DFT results

- Al2MgPt9 [P4/mmm, tetragonal], substitutional Cd on the Al site, 1 out of 8: r2SCAN density of states within about 0.4 eV of the Fermi level 0.640 states/eV per atom
- Cr4MoNb [F-43m, cubic], neutral vacancy on the Cr sublattice, cell size N_atoms = 24: MVS density of states within about 0.4 eV of the Fermi level 1.112 states/eV per atom
- Ca3Ga4Ru4 [I-43m, cubic], neutral vacancy on the Ca sublattice, cell size N_atoms = 33: optB88-vdW density of states within about 0.4 eV of the Fermi level 0.730 states/eV per atom
- GeNi3PtSi3 [R3, rhombohedral]: OFR2 density of states within about 0.4 eV of the Fermi level 0.399 states/eV per atom
- Al8Rh2Ti [Immm, orthorhombic], substitutional Co on the Rh site, 1 out of 6: PBEsol density of states within about 0.4 eV of the Fermi level 0.382 states/eV per atom
- BPd2 [Pnnm, orthorhombic]: optB88-vdW density of states within about 0.4 eV of the Fermi level 0.272 states/eV per atom
- TaSn2SSe5 [P3m1], neutral Se vacancy (site 4 of 5), 36-atom cell: TASK density of states within about 0.4 eV of the Fermi level 0.239 states/eV per atom
- La8AsSe4S3 [R-3m], neutral S vacancy, 32-atom cell: HSE06 density of states within about 0.4 eV of the Fermi level 0.441 states/eV per atom